Computed values

rhombohedral In2N8Sc5Y in R3m by r2SCAN => formation energy from the elements -1.56 eV per atom
monoclinic CdMg3O4 in Cm by PBEsol => formation energy from the elements -2.26 eV per atom
tetragonal MoS12W3 in P4/mmm by LAK (remark: doubtful: it includes the strain energy of another functional's geometry) => formation energy from the elements 0.00 eV per atom
rhombohedral Al3FeLu2 in R-3m by PET-OMat-S (machine-learned potential) => formation energy from the elements -0.40 eV per atom
rhombohedral La2O6PbTi in R-3 by SevenNet-l3i5 (machine-learned potential) => formation energy from the elements -2.81 eV per atom
tetragonal Ba2BiO6V in P4/mmm by PBEsol => formation energy from the elements -2.30 eV per atom
monoclinic GeNiPtSi in Pm by MACE-MPA-0 (machine-learned potential) => formation energy from the elements -0.50 eV per atom
trigonal N2NbRu in P3m1 by MACE-MPA-0 (machine-learned potential) => formation energy from the elements -0.26 eV per atom